Simulation summary

r²SCAN predicts that the Y-Ni-Cu compound Y2Ni2Cu in Immm, no. 71 has an elastic Debye temperature of 255.4 K.
GGA-PBEsol predicts that BaGa2Se2Te2 in Cccm, no. 66 has an elastic Debye temperature of 181.5 K.
GGA-PBEsol predicts that CuGaSTe in I212121, no. 24 has an elastic Debye temperature of 274.9 K.
GGA-PBEsol predicts that the Mg-Pd-Zn compound Mg3Pd3Zn2 in Immm, no. 71 has an elastic Debye temperature of 336.7 K.
vdW-DF2 predicts that SrHOBr in P63mc, no. 186 has an elastic Debye temperature of 228.7 K.
GGA-PBEsol gives KLiSe (potassium lithium selenide) in P-6m2, no. 187 an elastic Debye temperature of 272.2 K.
GGA-PBEsol gives the Nb-Cu compound NbCu in P4/mmm, no. 123 an elastic Debye temperature of 356.1 K.
HSE06 predicts that AgNiGaAl in P4mm has an elastic Debye temperature of 316.9 K.
GGA-PBEsol predicts that La4YLiS8 (lanthanum yttrium lithium sulfide) in I-4, no. 82 has an elastic Debye temperature of 321.1 K.
GGA-PBEsol predicts that SrIn2Se4 in I422 has an elastic Debye temperature of 198.6 K.
SG4 gives CsRbLi2S2 in P4mm an elastic Debye temperature of 239.1 K.
MACE-MPA-0 (machine-learned potential) gives Na2YAgIBr5 in P1, no. 1 an elastic Debye temperature of 112.8 K.